DFT results

formula  symmetry  system  theory  result
c-Zr3N4  I-43d  interstitial Ga  DFT (r2SCAN)  relaxation volume Ω_rel of an interstitial gallium atom 36.2 Å³; net cell magnetic moment change ΔM for one added Ga atom 0.00 μB
Sc₃GeS₂  Immm  -  r²SCAN+rVV10  ΔHf -1.79 eV atom⁻¹